Crystal, Case, Theory, Remark, Binding energy (positive if bound) relative to 2 separate atoms of interstitial F 5.2 Å into the GaN (Fermi level at the VBM of GaN) [eV]
near-interface N vacancy complexed with 2 F atoms at SiO2/GaN(1-100), 0.5 Å into the GaN from interface 1, DFT (r2SCAN), one site in one model; the defect moves or rebonds away from this site; includes a wider rearrangement of the stack; not checked against measurements, 8.49